Relaxed structures from a DFT study of Re on Al's site in InAl3P4 (P-43m)

They can include metastable forms and reference structures, such as a clean host or a free molecule. Learned potentials proposed many of the starting structures, and made any amorphous part.

A periodic cell (Al35In12P48Re), relaxed in r2SCAN with forces of up to 0.13 eV/Å left:
96
Lattice="5.5794 11.1589 5.5794 5.5794 5.5794 -11.1589 -5.5794 11.1589 -5.5794" pbc="T T T"
P 1.411 18.23 -15.243
Al 0.001 13.953 -13.948
Al 2.78 16.74 -13.94
P 4.119 12.614 -12.617
P 1.451 15.284 -12.607
P 4.107 23.767 -12.622
Al 2.794 8.365 -11.154
In -0.001 11.166 -11.16
In 5.583 11.16 -11.154
Al -2.788 13.948 -11.159
Al 2.789 13.949 -11.157
In -0.003 16.753 -11.161
Al 2.784 19.522 -11.16
P 4.175 9.656 -9.659
P 1.465 12.608 -9.696
P -1.458 15.286 -9.703
P 4.125 15.286 -9.706
P 1.459 18.197 -9.696
P 4.121 20.863 -9.712
P 7.037 23.773 -9.695
Al 0 8.37 -8.37
Re 5.59 8.366 -8.361
Al -2.79 11.157 -8.369
Al 2.798 11.15 -8.358
Al 0 13.947 -8.368
Al 5.58 13.953 -8.37
Al 2.787 16.734 -8.369
Al 5.58 19.531 -8.37
Al 2.789 22.309 -8.367
P 4.162 7.076 -7.08
P 6.989 9.672 -7.065
P 1.452 9.702 -7.035
P -1.467 12.621 -7.031
P 4.119 12.624 -7.041
P 1.454 15.281 -7.032
P 7.033 15.286 -7.032
P 4.117 18.2 -7.042
P 1.452 20.86 -7.031
P 7.037 20.863 -7.029
P 4.12 23.777 -7.043
In -0.003 5.588 -5.582
Al -2.791 8.37 -5.573
Al 2.796 8.378 -5.583
In 0.005 11.168 -5.581
In 5.574 11.166 -5.58
Al 2.791 13.95 -5.578
Al -2.8 13.961 -5.575
Al 8.37 13.952 -5.58
In 0.002 16.748 -5.581
In 5.579 16.749 -5.58
Al 2.791 19.53 -5.577
P 1.46 7.042 -4.128
P -1.459 9.718 -4.127
P 4.126 9.705 -4.124
P 1.463 12.618 -4.119
P 7.045 12.616 -4.12
P -1.445 15.281 -4.13
P 4.127 15.287 -4.127
P 9.707 15.284 -4.128
P 1.461 18.199 -4.116
P 7.042 18.197 -4.117
P 4.127 20.866 -4.125
Al 0.001 2.79 -2.79
Al 2.785 5.581 -2.791
Al -0.002 8.374 -2.792
Al 5.578 8.37 -2.79
Al 2.793 11.156 -2.79
Al 0.003 13.948 -2.789
Al 5.582 13.951 -2.793
Al 2.791 16.735 -2.788
Al 8.374 16.734 -2.793
Al -0.005 19.525 -2.787
P 1.451 4.129 -1.458
P 4.117 7.04 -1.461
P 1.453 9.707 -1.455
P -1.461 12.62 -1.46
P 4.119 12.623 -1.461
P 1.455 15.284 -1.453
P 7.035 15.285 -1.452
P 4.116 18.203 -1.46
P 1.457 20.859 -1.454
In -0.001 0.008 0
Al 2.786 8.37 -0.001
In 0.001 11.168 0.001
In 5.578 11.165 -0.002
Al 2.789 13.95 0.002
In 0 16.744 -0.002
P 1.458 7.041 1.46
P 4.126 9.702 1.451
P 1.463 12.617 1.464
P 7.039 12.617 1.458
P 4.129 15.282 1.452
Al 2.784 5.568 2.774
Al 2.794 11.154 2.791
Al 2.792 16.73 2.789
P 4.118 12.621 4.117

A periodic cell (Al35In12P48Re, charge -1, atomic moments summing to 0.5 μB), relaxed in r2SCAN:
96
Lattice="5.5794 11.1589 5.5794 5.5794 5.5794 -11.1589 -5.5794 11.1589 -5.5794" pbc="T T T"
In 0.027 16.78 -16.695
P 1.448 18.244 -15.204
Al -0.001 13.965 -13.944
P 1.457 15.293 -12.609
P 4.119 23.777 -12.617
In 0 11.17 -11.163
Al 2.784 13.948 -11.164
In -0.033 16.78 -11.198
Al 2.809 19.524 -11.164
In 5.578 22.329 -11.153
In 5.555 11.129 -11.131
P 4.099 9.65 -9.677
P 1.453 12.621 -9.701
P -1.455 15.288 -9.707
P 4.134 15.276 -9.711
P 1.461 18.19 -9.713
P 7.045 18.192 -9.69
P 4.133 20.865 -9.698
P 7.038 23.779 -9.691
Al 2.789 5.591 -8.361
Re 5.577 8.409 -8.383
Al 2.775 11.138 -8.377
Al -0.009 13.948 -8.374
Al 5.584 13.93 -8.373
Al 2.785 16.729 -8.384
Al 8.378 16.73 -8.357
Al 0.003 19.525 -8.386
Al 5.578 19.531 -8.369
Al 2.791 22.316 -8.37
Al 8.368 22.312 -8.364
P 4.144 7.095 -7.11
P 7.049 9.634 -7.067
P 1.437 9.697 -7.038
P -1.461 12.61 -7.036
P 4.12 12.6 -7.048
P 1.458 15.276 -7.04
P 7.031 15.276 -7.032
P 4.112 18.192 -7.048
P 9.696 18.192 -7.024
P 1.451 20.863 -7.036
P 7.023 20.863 -7.04
P 4.115 23.784 -7.038
Al 2.786 2.791 -5.571
In 0.001 5.583 -5.577
Al -2.792 8.369 -5.574
Al 2.793 8.355 -5.605
In 5.611 11.128 -5.618
In -0.002 11.155 -5.579
Al -2.789 13.934 -5.554
Al 2.797 13.932 -5.591
Al 8.374 13.95 -5.571
In 0.007 16.741 -5.586
In 5.572 16.738 -5.583
Al 2.789 19.527 -5.583
Al 8.346 19.525 -5.573
P 1.469 7.025 -4.119
P -1.451 9.695 -4.123
P 4.13 9.697 -4.145
P 1.467 12.607 -4.125
P 7.035 12.611 -4.124
P -1.431 15.28 -4.128
P 4.12 15.272 -4.129
P 9.701 15.293 -4.125
P 1.461 18.196 -4.119
P 7.019 18.188 -4.122
P 4.122 20.865 -4.132
Al -0.002 2.787 -2.77
Al 2.784 5.561 -2.781
Al 0.006 8.353 -2.794
Al 2.798 11.137 -2.803
Al -2.783 11.166 -2.792
Al 0.012 13.942 -2.791
Al 5.581 13.942 -2.791
Al -2.78 16.709 -2.781
Al 2.792 16.729 -2.79
Al 0.003 19.529 -2.781
Al 5.571 19.523 -2.793
Al 2.787 22.311 -2.787
P -1.457 7.031 -1.456
P 4.125 7.034 -1.468
P 1.461 9.691 -1.455
P -1.438 12.613 -1.458
P 4.113 12.612 -1.466
P 7.031 15.277 -1.453
P 4.113 18.194 -1.456
P 1.456 4.117 -1.438
P 1.456 15.284 -1.448
P 1.451 20.866 -1.446
Al 2.789 8.352 0.002
In 0.013 11.159 -0.001
In 5.576 11.163 0
Al 2.792 13.945 0.005
P 1.465 7.017 1.459
P 4.127 9.697 1.454
P 7.031 12.614 1.464
P 4.128 15.28 1.458

A periodic cell (Al35In12P48Re, charge +1, atomic moments summing to 0.8 μB), relaxed in r2SCAN:
96
Lattice="5.5794 11.1589 5.5794 5.5794 5.5794 -11.1589 -5.5794 11.1589 -5.5794" pbc="T T T"
P 1.434 18.244 -15.233
Al 2.798 16.728 -13.92
P 4.115 12.609 -12.61
P 1.451 15.277 -12.611
P 4.119 23.773 -12.617
In -0.007 11.169 -11.159
Al 2.792 13.95 -11.148
In 0.029 16.747 -11.149
Al 2.8 19.51 -11.141
P 4.16 9.661 -9.654
P 1.459 12.613 -9.696
P 7.038 12.631 -9.696
P -1.459 15.296 -9.718
P 4.125 15.292 -9.706
P 1.458 18.204 -9.687
P 4.127 20.867 -9.71
Al -0.007 8.378 -8.366
Re 5.581 8.368 -8.365
Al -2.791 11.163 -8.369
Al 0.003 13.964 -8.367
Al 5.582 13.967 -8.368
Al 2.797 16.739 -8.361
Al 5.581 19.528 -8.368
Al 2.793 22.308 -8.368
Al 8.367 22.308 -8.369
Al 5.58 25.1 -8.37
Al 2.784 11.175 -8.339
P 4.147 7.081 -7.081
P 7.003 9.662 -7.078
P 1.451 9.711 -7.032
P -1.465 12.626 -7.036
P 4.122 12.636 -7.039
P 1.454 15.294 -7.03
P 7.038 15.291 -7.031
P 4.116 18.21 -7.035
P 1.455 20.868 -7.03
P 7.035 20.866 -7.023
P 4.115 23.78 -7.042
Al -2.788 8.375 -5.572
Al 2.783 8.401 -5.564
In 0.004 11.18 -5.575
In 5.552 11.177 -5.575
Al 8.368 13.947 -5.588
Al -2.782 13.986 -5.594
Al 2.789 13.964 -5.573
In 0.004 16.761 -5.579
In 5.575 16.75 -5.587
In 11.129 16.751 -5.584
Al 2.786 19.536 -5.572
Al 8.361 19.508 -5.59
P 1.457 7.039 -4.132
P -1.454 9.717 -4.124
P 4.131 9.708 -4.117
P 1.465 12.624 -4.121
P 7.046 12.606 -4.131
P -1.447 15.289 -4.126
P 4.131 15.294 -4.127
P 9.709 15.278 -4.128
P 1.461 18.203 -4.111
P 7.032 18.204 -4.119
P 4.124 20.871 -4.122
Al 2.792 5.59 -2.796
Al 0.005 8.376 -2.786
Al 5.581 8.376 -2.776
Al 2.791 11.165 -2.784
Al 0.01 13.956 -2.789
Al 5.579 13.95 -2.799
Al 2.791 16.738 -2.787
Al 8.36 16.726 -2.818
Al -0.001 19.536 -2.786
P 1.45 4.133 -1.464
P 4.114 7.046 -1.459
P 1.456 9.712 -1.453
P -1.455 12.627 -1.46
P 4.126 12.623 -1.461
P 1.456 15.288 -1.452
P 7.036 15.291 -1.462
P 4.116 18.207 -1.459
P 1.454 20.88 -1.436
In 0.029 5.6 -0.004
Al 2.793 8.382 0.001
In 0.004 11.171 0.005
In 5.58 11.169 0
Al 2.794 13.953 -0.003
Al 8.364 13.952 -0.007
In 0.007 16.747 0
In 5.571 16.746 -0.009
P 4.128 9.712 1.457
P 1.462 12.626 1.457
P 7.042 12.622 1.458
P 4.125 15.289 1.451
P 1.465 18.199 1.462
Al 2.799 5.592 2.765
Al 2.785 11.159 2.784
Al 5.581 13.956 2.776
P 4.121 12.629 4.108

A periodic cell (Al17In6P24Re, charge +3, net moment 1 μB), relaxed in HSE06 with forces of up to 0.16 eV/Å left:
48
Lattice="-5.5794 -5.5794 5.5794 -5.5794 5.5794 5.5794 -5.5794 0 -11.1589" pbc="T T T"
P -6.994 1.541 -7.123
P -9.702 4.121 -7.032
Al -8.351 -2.725 -5.635
In -11.106 0.015 -5.616
In -5.492 -0.029 -5.545
Al -8.384 2.859 -5.535
P -7.045 -1.451 -4.141
P -9.701 1.461 -4.144
P -9.751 -4.034 -4.037
P -12.594 -1.529 -4.039
Re -11.158 -2.774 -2.787
Al -8.33 0.05 -2.849
Al -2.788 -0.026 -2.793
Al -11.153 2.79 -2.796
Al -5.577 2.78 -2.753
Al -13.987 0.047 -2.736
P -7.027 -4.112 -1.477
P -9.727 -1.519 -1.537
P -4.115 -1.474 -1.466
P -12.613 1.468 -1.452
P -9.703 4.097 -1.453
P -7.031 1.431 -1.448
In -0.084 -0.036 -0.051
Al -8.331 -2.852 0.033
In -11.215 0.021 0.029
In -5.562 -0.022 -0.014
Al -8.35 2.767 0.005
P -7.033 -1.459 1.431
P -9.675 1.416 1.436
P -9.705 -4.112 1.476
P -12.61 -1.452 1.486
P -4.126 1.467 1.468
P -7.041 4.111 1.456
Al -5.575 -2.796 2.747
Al -2.804 -0.033 2.708
Al -8.365 -0.042 2.784
Al -11.13 2.776 2.763
Al -5.612 2.77 2.801
Al -13.929 -0.033 2.862
P -7.028 -4.111 4.093
P -9.697 -1.459 4.135
P -4.123 -1.45 4.092
P -7.064 1.416 4.14
Al -8.403 -2.853 5.535
In -11.17 -0.021 5.579
Al -8.386 2.768 5.573
P -9.705 1.43 7.022
P -7.027 4.097 7.027

A periodic cell (Al17In6P24Re, charge +2, net moment 2 μB), relaxed in HSE06 with forces of up to 0.11 eV/Å left:
48
Lattice="-5.5794 -5.5794 5.5794 -5.5794 5.5794 5.5794 -5.5794 0 -11.1589" pbc="T T T"
P -6.997 1.508 -7.081
P -9.709 4.132 -7.025
Al -8.359 -2.729 -5.608
In -11.13 0.016 -5.602
In -5.525 -0.012 -5.563
Al -8.382 2.849 -5.55
P -9.752 -4.066 -4.07
P -12.582 -1.5 -4.069
P -7.036 -1.447 -4.133
P -9.703 1.465 -4.14
Re -11.163 -2.78 -2.783
Al -8.345 0.037 -2.84
Al -2.79 -0.012 -2.791
Al -11.16 2.793 -2.79
Al -5.584 2.785 -2.766
Al -13.975 0.034 -2.74
P -7.023 -4.116 -1.463
P -9.736 -1.5 -1.508
P -4.116 -1.465 -1.459
P -9.705 4.108 -1.453
P -7.042 1.44 -1.45
P -12.621 1.469 -1.441
Al -8.345 -2.841 0.024
In -11.193 0.017 0.018
In -5.574 -0.016 -0.011
In -0.057 -0.011 -0.018
Al -8.363 2.776 0.005
P -7.042 -1.458 1.44
P -9.69 1.432 1.448
P -9.708 -4.116 1.471
P -12.615 -1.44 1.476
P -4.139 1.462 1.462
P -7.041 4.117 1.456
Al -2.802 -0.013 2.729
Al -5.579 -2.792 2.765
Al -13.938 -0.012 2.85
Al -8.37 -0.024 2.79
Al -11.139 2.786 2.778
Al -5.602 2.786 2.799
P -7.033 -4.115 4.107
P -9.698 -1.461 4.136
P -4.126 -1.441 4.106
P -7.051 1.434 4.132
Al -8.394 -2.841 5.556
In -11.163 -0.015 5.584
Al -8.379 2.775 5.577
P -9.7 1.439 7.032
P -7.035 4.108 7.032

A periodic cell (Al17In6P24Re, charge -1, net moment 1 μB), relaxed in HSE06:
48
Lattice="-5.5794 -5.5794 5.5794 -5.5794 5.5794 5.5794 -5.5794 0 -11.1589" pbc="T T T"
P -7.049 -1.426 -9.678
Al -8.398 0.024 -8.334
P -7.064 1.52 -7.056
P -9.714 -1.45 -7.002
Al -8.353 -2.787 -5.561
In -5.605 0.045 -5.614
Al -8.404 2.792 -5.578
In -11.149 -5.53 -5.527
In -11.192 -0.032 -5.521
P -9.692 -4.057 -4.076
P -7.018 -1.435 -4.124
P -9.718 1.457 -4.105
P -12.616 -1.504 -4.045
Re -11.173 -2.813 -2.782
Al -5.578 -2.778 -2.79
Al -13.959 -0.006 -2.776
Al -8.378 -0.007 -2.783
Al -2.799 0.022 -2.78
Al -11.169 2.795 -2.781
P -9.722 -1.512 -1.519
P -12.617 1.458 -1.452
P -7.051 1.477 -1.46
P -9.707 4.15 -1.462
P -7.02 -4.119 -1.448
P -4.129 -1.442 -1.442
Al -8.372 -2.773 -0.017
In -11.142 -0.036 -0.043
In -5.608 0.01 0.003
Al -8.389 2.809 -0.001
P -9.702 -4.11 1.448
P -12.621 -1.451 1.444
P -9.718 1.456 1.448
P -7.052 -1.45 1.471
P -4.16 1.459 1.468
P -7.047 4.139 1.462
Al -11.164 -2.778 2.78
Al -5.592 -2.777 2.818
Al -13.937 0.023 2.775
Al -8.379 0.02 2.799
Al -5.601 2.801 2.81
P -7.056 -4.108 4.15
P -9.703 -1.452 4.128
P -4.161 4.144 4.144
P -7.042 1.457 4.151
Al -8.385 -2.775 5.618
In -11.148 0.01 5.592
Al -8.368 2.81 5.603
P -9.708 1.475 7.058

A periodic cell (Al17In6P24Re, charge -2), relaxed in HSE06:
48
Lattice="-5.5794 -5.5794 5.5794 -5.5794 5.5794 5.5794 -5.5794 0 -11.1589" pbc="T T T"
P -7.06 -1.422 -9.666
Al -8.403 0.039 -8.31
P -7.064 1.53 -7.068
P -9.701 -1.462 -6.984
In -5.616 0.049 -5.632
Al -8.415 2.772 -5.605
In -11.14 -5.521 -5.505
Al -8.341 -2.804 -5.534
In -11.194 -0.052 -5.5
P -9.686 -4.046 -4.062
P -7.005 -1.438 -4.114
P -9.712 1.448 -4.098
P -12.621 -1.523 -4.034
Re -11.172 -2.818 -2.782
Al -5.565 -2.778 -2.793
Al -8.381 -0.029 -2.77
Al -2.804 0.033 -2.782
Al -11.171 2.785 -2.779
P -7.008 -4.115 -1.454
P -9.715 -1.533 -1.531
P -12.629 1.447 -1.463
P -7.058 1.486 -1.462
P -9.699 4.157 -1.477
P -4.126 -1.434 -1.438
In -11.137 -0.055 -0.069
Al -8.367 -2.766 -0.034
In -5.614 0.02 0.002
Al -8.396 2.821 -0.004
P -9.705 -4.106 1.435
P -12.63 -1.463 1.421
P -9.717 1.453 1.442
P -7.05 -1.444 1.476
P -4.164 1.46 1.471
P -7.049 4.149 1.462
Al -11.171 -2.773 2.77
Al -5.594 -2.769 2.833
Al -13.926 0.035 2.753
Al -8.375 0.032 2.803
Al -5.605 2.802 2.809
P -9.708 -1.448 4.121
P -4.176 4.143 4.14
P -7.06 -4.109 4.16
P -7.032 1.46 4.157
Al -8.388 -2.764 5.632
In -11.142 0.018 5.592
Al -8.364 2.815 5.608
P -9.711 1.488 7.065
Al -8.382 -0.027 8.368

A periodic cell (Al17In6P24Re, charge +4), relaxed in HSE06 with forces of up to 0.21 eV/Å left:
48
Lattice="-5.5794 -5.5794 5.5794 -5.5794 5.5794 5.5794 -5.5794 0 -11.1589" pbc="T T T"
P -6.933 1.561 -7.12
Al -8.322 -2.701 -5.648
In -5.479 -0.054 -5.518
Al -8.414 2.88 -5.518
P -7.045 -1.461 -4.122
P -9.7 1.453 -4.134
P -12.61 4.097 -4.122
P -9.819 -4.017 -4.032
P -12.557 -1.516 -4.039
Re -11.158 -2.753 -2.78
Al -2.788 -0.026 -2.792
Al -8.313 0.058 -2.847
Al -11.156 2.789 -2.794
Al -5.588 2.782 -2.743
P -7.035 -4.094 -1.487
P -9.764 -1.506 -1.524
P -4.112 -1.463 -1.461
P -12.619 1.462 -1.453
P -9.709 4.096 -1.456
P -7.031 1.432 -1.43
In -5.552 -0.016 -0.005
Al -8.35 2.772 0.014
Al -8.315 -2.855 0.054
In -11.22 0.049 0.054
P -7.029 -1.445 1.435
P -9.666 1.425 1.448
P -9.711 -4.098 1.481
P -12.609 -1.45 1.482
P -4.123 1.483 1.485
P -7.043 4.118 1.456
Al -5.576 -2.794 2.742
Al -2.83 -0.053 2.696
Al -8.37 -0.041 2.79
Al -11.116 2.78 2.773
Al -5.627 2.776 2.803
Al -13.908 -0.052 2.885
P -7.032 -4.095 4.097
P -4.133 -1.453 4.103
P -9.713 -1.447 4.141
P -7.075 1.424 4.136
P -4.125 4.116 4.12
Al -8.427 -2.852 5.523
In -5.524 0.043 5.525
In -5.687 5.521 5.507
In -11.185 -0.013 5.577
Al -8.392 2.772 5.568
P -9.711 1.434 7.014
Al -8.429 0.056 8.428

A periodic cell (Al17In6P24Re, charge -4), relaxed in HSE06:
48
Lattice="-5.5794 -5.5794 5.5794 -5.5794 5.5794 5.5794 -5.5794 0 -11.1589" pbc="T T T"
P -7.033 -1.414 -9.684
Al -8.35 0.046 -8.284
P -7.021 1.6 -7.112
P -9.692 -1.44 -6.953
In -5.656 0.066 -5.666
Al -8.399 2.728 -5.57
In -11.062 -5.512 -5.497
Al -8.395 -2.82 -5.467
P -6.988 -1.438 -4.118
P -9.753 1.41 -4.088
P -9.809 -3.963 -3.964
P -12.625 -1.566 -3.997
Al -8.301 0.026 -2.785
Al -2.792 0.029 -2.786
Al -11.18 2.788 -2.754
Re -11.097 -2.559 -2.571
P -6.986 -4.115 -1.454
P -12.689 1.514 -1.453
P -9.698 4.16 -1.456
P -4.13 -1.431 -1.449
P -7.005 1.536 -1.447
P -9.395 -1.395 -1.347
In -11.659 -0.661 -0.651
In -5.61 0.018 0.009
Al -8.449 2.77 0.041
Al -8.264 -2.792 0.053
P -9.838 1.361 1.32
P -9.706 -4.114 1.435
P -12.695 -1.472 1.507
P -7.001 -1.419 1.549
P -4.135 1.458 1.467
P -7.046 4.133 1.458
Al -8.432 0.11 2.732
Al -11.092 2.759 2.731
Al -11.148 -2.728 2.766
Al -13.982 0.087 2.753
Al -5.578 2.807 2.814
Al -5.555 -2.759 2.864
P -9.664 -1.431 4.099
P -7.047 1.476 4.141
P -4.134 4.13 4.135
P -7.026 -4.13 4.153
Al -8.345 -2.756 5.614
In -11.143 -0.009 5.566
Al -8.365 2.827 5.603
In -5.683 -0.075 5.67
P -9.734 1.488 7.037
Al -8.361 -0.006 8.345

A periodic cell (Al17In6P24Re, charge -3, net moment 1 μB), relaxed in HSE06:
48
Lattice="-5.5794 -5.5794 5.5794 -5.5794 5.5794 5.5794 -5.5794 0 -11.1589" pbc="T T T"
P -7.036 -1.405 -9.666
Al -8.368 0.076 -8.312
P -9.67 -1.449 -7.004
P -7.06 1.563 -7.032
Al -8.337 -2.821 -5.559
In -5.639 0.068 -5.609
Al -8.415 2.757 -5.573
In -11.111 -5.51 -5.521
In -11.199 -0.082 -5.515
P -9.693 -4.01 -4.094
P -12.602 -1.568 -4.071
P -7.024 -1.452 -4.11
P -9.728 1.421 -4.092
Re -11.167 -2.825 -2.77
Al -5.581 -2.769 -2.778
Al -13.913 -0.062 -2.804
Al -8.416 -0.064 -2.751
Al -2.795 0.031 -2.777
Al -11.166 2.773 -2.777
P -9.719 -1.57 -1.482
P -12.603 1.424 -1.462
P -7.073 1.481 -1.46
P -9.718 4.173 -1.461
P -7.024 -4.101 -1.431
P -4.13 -1.425 -1.429
Al -8.374 -2.753 0.014
In -11.126 -0.08 -0.045
In -5.613 0.037 0.014
Al -8.404 2.83 -0.005
P -12.66 -1.443 1.447
P -9.713 -4.108 1.467
P -7.028 -1.432 1.506
P -9.725 1.477 1.455
P -4.146 1.484 1.46
P -7.042 4.154 1.454
Al -11.194 -2.76 2.772
Al -5.561 -2.764 2.833
Al -13.965 0.074 2.761
Al -8.374 0.053 2.804
Al -5.592 2.811 2.808
P -7.041 -4.107 4.142
P -9.723 -1.433 4.101
P -4.148 4.129 4.138
P -7.025 1.477 4.154
Al -8.373 -2.749 5.595
In -11.136 0.035 5.591
Al -8.346 2.832 5.612
P -9.678 1.482 7.065

A periodic cell (Al17In6P24Re, net moment 2 μB), relaxed in HSE06:
48
Lattice="-5.5794 -5.5794 5.5794 -5.5794 5.5794 5.5794 -5.5794 0 -11.1589" pbc="T T T"
P -7.048 -1.442 -9.684
P -7.09 1.52 -7.072
P -9.713 -1.466 -7.016
Al -8.328 -2.776 -5.588
In -5.564 0.052 -5.637
Al -8.413 2.803 -5.567
In -11.175 -5.529 -5.525
In -11.172 -0.053 -5.528
P -6.996 -1.425 -4.157
P -9.652 -4.061 -4.083
P -9.719 1.445 -4.117
P -12.647 -1.516 -4.044
Re -11.162 -2.821 -2.79
Al -8.346 0.003 -2.814
Al -2.79 0.001 -2.79
Al -11.16 2.792 -2.79
P -7 -4.125 -1.466
P -9.676 -1.521 -1.535
P -4.12 -1.461 -1.458
P -12.604 1.449 -1.463
P -7.032 1.46 -1.47
P -9.693 4.137 -1.473
In -11.148 -0.051 -0.057
Al -8.343 -2.803 -0.015
In -5.59 -0.006 -0.009
Al -8.371 2.79 -0.013
P -9.69 -4.119 1.441
P -12.606 -1.463 1.437
P -9.702 1.426 1.421
P -7.041 -1.458 1.455
P -4.159 1.455 1.468
P -7.042 4.12 1.457
Al -11.15 -2.792 2.777
Al -5.594 -2.79 2.802
Al -13.911 0.003 2.783
Al -8.371 -0.003 2.789
Al -2.829 0.003 2.799
Al -11.138 2.789 2.76
Al -5.604 2.789 2.818
P -7.052 -4.117 4.139
P -9.702 -1.461 4.122
P -7.041 1.427 4.159
P -4.165 4.15 4.157
Al -8.398 -2.8 5.596
In -11.147 -0.006 5.587
Al -8.37 2.791 5.593
P -9.71 1.463 7.051
Al -8.396 0.004 8.393

A periodic cell (Al17In6P24Re), relaxed in HSE06:
48
Lattice="-5.5794 -5.5794 5.5794 -5.5794 5.5794 5.5794 -5.5794 0 -11.1589" pbc="T T T"
P -7.012 1.492 -7.07
In -11.16 -5.573 -5.57
Al -8.373 -2.775 -5.582
In -11.162 -0.008 -5.568
In -5.579 0.004 -5.59
Al -8.369 2.804 -5.575
P -9.732 -4.085 -4.084
P -12.589 -1.496 -4.081
P -7.036 -1.448 -4.129
P -9.703 1.459 -4.13
Re -11.163 -2.79 -2.788
Al -13.951 0.006 -2.777
Al -8.37 0.007 -2.802
Al -2.79 0.001 -2.79
Al -11.161 2.788 -2.79
Al -5.58 2.787 -2.789
P -7.025 -4.128 -1.453
P -9.731 -1.499 -1.498
P -4.124 -1.46 -1.457
P -7.041 1.454 -1.454
P -9.706 4.121 -1.456
P -15.286 -1.45 -1.45
P -12.62 1.461 -1.449
Al -8.367 -2.804 -0.001
In -11.158 -0.008 -0.016
In -5.584 -0.007 -0.006
Al -8.374 2.789 0
P -9.709 1.446 1.449
P -9.705 -4.127 1.454
P -7.042 -1.457 1.452
P -1.456 -1.456 1.457
P -12.611 -1.446 1.457
P -4.138 1.451 1.453
P -7.035 4.121 1.456
Al -5.582 -2.793 2.788
Al -13.948 0.001 2.8
Al -8.371 -0.002 2.789
Al -2.794 0.002 2.78
Al -11.159 2.79 2.783
Al -5.583 2.789 2.796
P -7.037 -4.125 4.125
P -9.697 -1.459 4.126
P -4.129 -1.447 4.123
P -7.035 1.447 4.13
Al -8.373 -2.804 5.583
In -11.155 -0.007 5.581
Al -8.367 2.789 5.582
P -9.701 1.453 7.034

A periodic cell (Al17In6P24Re, charge -2), relaxed in HSE06:
48
Lattice="-5.5794 -5.5794 5.5794 -5.5794 5.5794 5.5794 -5.5794 0 -11.1589" pbc="T T T"
P -7.031 -1.414 -9.678
Al -8.359 0.065 -8.328
P -9.68 -1.442 -7.023
P -7.044 1.554 -7.032
Al -8.355 -2.816 -5.58
In -5.639 0.057 -5.597
Al -8.401 2.762 -5.559
In -11.118 -5.524 -5.543
P -9.716 -4.022 -4.106
P -12.62 -1.544 -4.109
P -7.039 -1.456 -4.116
P -9.733 1.426 -4.098
Re -11.169 -2.783 -2.779
Al -5.596 -2.778 -2.777
Al -13.925 -0.048 -2.805
Al -8.411 -0.048 -2.757
Al -2.797 0.017 -2.779
Al -11.167 2.782 -2.779
Al -5.614 2.807 -2.808
P -9.714 -1.546 -1.452
P -12.604 1.429 -1.464
P -7.065 1.47 -1.459
P -9.725 4.167 -1.457
P -7.038 -4.11 -1.426
P -4.133 -1.442 -1.437
Al -8.374 -2.763 0.031
In -11.137 -0.058 -0.025
In -5.607 0.019 0.01
Al -8.403 2.817 -0.009
P -9.715 -4.119 1.47
P -12.656 -1.438 1.461
P -7.029 -1.44 1.501
P -9.724 1.474 1.458
P -4.141 1.473 1.45
P -7.046 4.138 1.453
Al -5.566 -2.772 2.823
Al -8.379 0.035 2.8
Al -13.979 0.066 2.768
Al -5.586 2.805 2.799
P -7.042 -4.115 4.131
P -9.729 -1.444 4.098
P -7.035 1.474 4.143
P -4.138 4.122 4.136
Al -8.382 -2.763 5.57
In -5.617 -0.061 5.617
In -11.146 0.018 5.589
Al -8.355 2.821 5.608
P -9.689 1.472 7.058

A periodic cell (Al17In6P24Re, charge +1, net moment 3 μB), relaxed in HSE06:
48
Lattice="-5.5794 -5.5794 5.5794 -5.5794 5.5794 5.5794 -5.5794 0 -11.1589" pbc="T T T"
P -7.045 -1.446 -9.685
P -7.094 1.52 -7.081
P -9.713 -1.464 -7.015
Al -8.317 -2.758 -5.6
In -5.547 0.046 -5.629
Al -8.423 2.822 -5.556
In -11.192 -5.534 -5.533
In -11.17 -0.04 -5.543
P -6.994 -1.427 -4.16
P -9.652 -4.059 -4.072
P -9.72 1.443 -4.122
P -12.671 -1.509 -4.048
Re -11.163 -2.797 -2.787
Al -8.322 0.023 -2.838
Al -2.79 -0.004 -2.79
Al -11.16 2.794 -2.79
P -6.994 -4.123 -1.469
P -9.651 -1.513 -1.529
P -4.116 -1.464 -1.46
P -12.602 1.448 -1.458
P -7.031 1.456 -1.464
P -9.694 4.133 -1.472
Al -8.321 -2.828 0.004
In -11.151 -0.039 -0.041
In -5.586 -0.013 -0.014
Al -8.368 2.788 -0.01
P -9.692 -4.117 1.447
P -12.605 -1.462 1.438
P -9.693 1.423 1.422
P -7.036 -1.457 1.452
P -4.166 1.458 1.469
P -7.045 4.117 1.458
Al -11.152 -2.794 2.784
Al -5.59 -2.791 2.795
Al -13.898 -0.01 2.81
Al -8.37 -0.012 2.789
Al -2.843 -0.01 2.77
Al -11.128 2.787 2.758
Al -5.615 2.787 2.819
P -7.049 -4.114 4.134
P -9.705 -1.459 4.124
P -7.05 1.424 4.158
P -4.17 4.149 4.159
Al -8.42 -2.824 5.576
In -11.151 -0.013 5.591
Al -8.373 2.79 5.591
P -9.711 1.459 7.045
Al -8.421 0.023 8.417
